Calculated properties

At the RPBE//rev-vdW-DF2 level, the decomposition of adsorbed Al(CH₃CH(CH₂)CH₃)F₂ to surface-bound Al(CH₃CH(CH₂)CH₃)F and one F adatom on the Al-terminated (100) surface of NiAl (remark: this method puts whole depositions too far uphill) shows a ΔE of reaction with adsorbates at infinite separation of -0.04 eV.
At the harmonic transition-state theory on optB88-vdW//rev-vdW-DF2 level, the reaction Si3H8* + F* → SiH3SiH2SiH2* + HF* on Si-terminated ZrSi2(021) (axes c < a < b) (remark: the same calculation in rev-vdW-DF2 missed its lab check on barriers; an adsorbed state has a lower form, perhaps behind a barrier; a pose with a barely broken bond is lower; the path may rise further; a lower path, on which other bonds change too, may exist; only an estimate, as no saddle converged) shows a log₁₀(k_1/s⁻¹), forward step, per site with θ = 1 for each adsorbed reactant, T = 200 °C of 3.8, a log₁₀(k_1/s⁻¹), forward step, per site with θ = 1 for each adsorbed reactant, T = 300 °C of 5.4 and a log₁₀(k_1/s⁻¹), forward step, per site with θ = 1 for each adsorbed reactant, T = 400 °C of 6.6.
According to rev-vdW-DF2, an ordered monolayer of the thiol C18H38S (R-SH → RS* + ½ H2, R = octadecyl) on bare (100)-oriented TiC surface (4.29 molecules/nm², 2 per cell) (remark: this kind of calculation missed its lab check) has a monolayer thickness d between the uppermost atoms of the uncoated substrate and of the molecules, neglecting H of 18.3 Å.
According to HSE06, Al on Zr's site next to Ti on Hf's site in HfZrO4 in Pc (polar orthorhombic phase, Hf and Zr in alternate (001) planes, charge 0, spin 1/2, about C1 symmetry, nucleus: O with 1 Al at 1.98 Å, 1 Zr at 2.03 Å and 1 Hf at 2.14 Å, 2.47 Å from the atom with the most spin) (remark: a lower, rearranged state exists) has an oxygen-17 hyperfine interaction tensor eigenvalue closest to zero of -1.59 MHz, an oxygen-17 hyperfine interaction tensor eigenvalue with the middle absolute value of -1.93 MHz, an oxygen-17 hyperfine interaction tensor eigenvalue farthest from zero of -47.3 MHz and a core contribution to the ¹⁷O Fermi contact term of 12.7 MHz.
According to ωB97M-V//ωB97X-D3(BJ), the gas-phase dissociation WCl4(OiPr)2⁻ → WCl3(OiPr)2 + Cl⁻ (remark: not checked against measurements; far from the other functionals) has a dissociation energy at 0 K of 2.43 eV.
At the ωB97X-D3(BJ) level, gaseous RhH3(PF3)3 shows a μ_tot of 0.99 D.
At the r²SCAN level, a Ga atom (bonded to 5 O; 3.07 Å from the defect) at interstitial H (charge -1; as a hydroxyl; nearest metals Ga at 2.5 Å, Ga at 2.5 Å, Ga at 2.7 Å, Ga at 2.9 Å and Ga at 3.1 Å) in amorphous Ga₂O₃ (a-Ga₂O₃) (remark: not checked against measurements; a learned potential made the glass; metals trap two of the electrons; without the cell's charged background, about 0.2 eV higher per unit of positive charge; with the core hole its sign may differ) shows an initial-state chemical shift of the Ga 1s binding energy from its mean in the defect-free film of -0.29 eV and a ΔE_B(Ga 1s, initial state) with respect to the same site in the defect-free cell of -0.07 eV.
According to HSE06, H_i defect in amorphous In-W-Zn oxide, cation ratio In:W:Zn = 3:1:2 (number of atoms: 155, sample index: 6) (remark: a learned potential made the glass; not checked against measurements; the RPA puts such levels lower in energy) has an energy below the CB edge at which the formation energies of the most stable +1 site and the most stable -1 site cross (hydride only for charge -1) of -0.15 eV and a (+1/-1) charge transition level below the conduction band minimum, between the most stable site of each charge state of 0.30 eV.